Calculated properties

Within HSE06 hybrid DFT, the barium zinc hydride Ba₂ZnH₆ in P-3m1, #164 (-1.2% biaxial strain in the (0001) plane) is found to have a calculated lowest direct bandgap of 2.775 eV.
MgHgS2 in Pmn21 (on the lattice of MgHgSe2) was studied in DFT-LDA, where its calculated lowest direct bandgap equals 1.158 eV.